Simulation summary

According to ωB97X-D3(BJ), the transition state of the gas-phase ligand exchange Ir(Me-amd)(CO)2 + AlH3 → IrH(CO)2 + AlH2(Me-amd) (singlet path, step 1 of 2; Me-amd: N,N'-dimethylacetamidinate) has a magnitude of the imaginary frequency of 51 cm-1, a Ir-Al distance (additional bond between the two reactants) of 2.75 Å, a Ir-Al Mayer bond order (additional bond between the two reactants) of 0.19 and a total Hirshfeld charge on the first reactant's atoms of 0.18 e. According to ωB97X-D3(BJ), the transition structure for PtH(SiCl3)Cl2(CO) formation from PtCl2(CO) and SiHCl3 by gas-phase oxidative addition (reaction path with spin multiplicity 1) has a magnitude of the imaginary frequency of 135 cm-1, a Pt-Cl distance (additional bond between the two reactants) of 2.75 Å, a Pt-Cl Mayer bond order (additional bond between the two reactants) of 0.18 and a total Hirshfeld charge on the first reactant's atoms of -0.14 e. According to ωB97X-D3(BJ), the transition structure for IrH(CH2CHCH2)(CH3)(CO)3 formation from Ir(CH2CHCH2)(CO)3 and CH4 by gas-phase oxidative addition (reaction path with spin multiplicity 1) has a magnitude of the imaginary frequency of 974 cm-1 and a total Hirshfeld charge on the first reactant's atoms of -0.02 e. According to ωB97X-D3(BJ), the transition state for the gas-phase protolysis reaction RuOF4 + HBr → RuOBrF3 + HF (reaction path with spin multiplicity 1) has a magnitude of the imaginary frequency of 608 cm-1 and a total Hirshfeld charge on the first reactant's atoms of -0.16 e. According to ωB97X-D3(BJ), the transition state for the gas-phase protolysis reaction SiCl2(NH2)2 + NH3 → SiCl(NH2)3 + HCl (reaction path with spin multiplicity 1) has a magnitude of the imaginary frequency of 521 cm-1 and a total Hirshfeld charge on the first reactant's atoms of -0.21 e. According to ωB97X-D3(BJ), the transition state of the gas-phase ligand metathesis of SiBr4 with BCl3 yielding SiBr3Cl and BBrCl2 (reaction path with spin multiplicity 1) has a magnitude of the imaginary frequency of 70 cm-1 and a total Hirshfeld charge on the first reactant's atoms of 0.10 e. According to ωB97X-D3(BJ), the transition state of the gas-phase ligand exchange W(CH3)3Br2 + Al(CH3)3 → W(CH3)4Br + Al(CH3)2Br (doublet path, step 1 of 2) has a magnitude of the imaginary frequency of 39 cm-1, a total Hirshfeld charge on the first reactant's atoms of 0.28 e and a net spin population on the first reactant's atoms of 0.98. According to ωB97X-D3(BJ), the transition state of the gas-phase silylation Cu(dmap)2 + SiHCl3 → Cu(SiCl3)(dmap) + Hdmap (doublet path, step 2 of 2; Hdmap: 1-dimethylamino-2-propanol, dmap: 1-dimethylamino-2-propoxide) has a magnitude of the imaginary frequency of 52 cm-1, a total Hirshfeld charge on the first reactant's atoms of 0.45 e and a net spin population on the first reactant's atoms of 1.00.